ThNi3Al2(100) surface (space group Cmmm), no spin
functional: r²SCAN+rVV10
surface energy: 2.02 J/m²

Ca6Sn2ON(110) surface (space group Fm-3m)
functional: r²SCAN
surface energy: 1.05 J/m²

PrNiH3(001) surface (space group Cmcm)
functional: r²SCAN
surface energy: 0.91 J/m²

ThIr(211) surface (space group Pm-3m)
functional: GGA-PBE
surface energy: 0.85 J/m²

SrPdO2 (space group P4/mmm), (102) surface
functional: r²SCAN
surface energy: 1.15 J/m²

CeOs2Si2(001) surface (space group I4/mmm)
functional: r²SCAN
surface energy: 1.60 J/m²

Ca3IrO(110) surface (space group Pm-3m), another cut
functional: r²SCAN
surface energy: 1.06 J/m²

BaNiSi2(110) surface (space group Cmcm), no spin
functional: r²SCAN
surface energy: 0.43 J/m²

Ra3SbN(110) surface (space group Pm-3m), another cut
functional: r²SCAN+rVV10
surface energy: 0.85 J/m²

Ba3IrC(103) surface (space group Immm)
functional: r²SCAN+rVV10
remark: perhaps lowered by a distortion
surface energy: 0.37 J/m²

Ir2AlSi(110) surface (space group Fm-3m)
functional: r²SCAN
surface energy: 0.52 J/m²

CdI (space group P-3m1), (01-12) surface
functional: r²SCAN+D4
surface energy: 0.17 J/m²